Computed values

## Hg3PI3 (space group Pm)
r²SCAN results
transverse speed of sound in a polycrystal: 0.937 km/s
elastic Debye temperature: 94.69 K

## Sn4Zn2Ba3 (space group #12), -1% biaxial strain in the (001) plane
r²SCAN results
volume: 32.4 Å³/atom

## Zn3Hg2Se2STe2 (space group #1), Cm order with 46% unlike pairs
PBEsol results
computed band gap: 0.00 eV

## ScAg2O4 (space group I41/a), +0.75% uniaxial strain along [001]
v2-sregTM results
remark: doubtful: the average over energy may be far from the value at the Fermi level itself, and can even change the other way
density of states within about 0.4 eV of the Fermi level: 0.513 states/eV per atom

## Ag2TiS3 (space group Cc)
HSE06 results
computed band gap: 1.96 eV

## NiPtSn8 (space group C222)
SevenNet-0 (machine-learned potential) results
bulk modulus: 56 GPa

## Mg2Cd3ZnO6 (space group P2/m), -1.5% uniaxial strain along [010], other dimensions held
r²SCAN results
remark: doubtful
hole mass (harmonic mean over directions): 0.790 m_e

## ZnYAsO (space group #129)
MACE-MPA-0 (machine-learned potential) results
bulk modulus: 90 GPa